Calculated properties

[DFT (PBE)] TaNbCN [#156] (remark: doubtful: it includes the strain energy of another functional's geometry): mixing energy relative to TaNbN2 and TaNbC2 in the P-6m2 structure = -34.72 meV per atom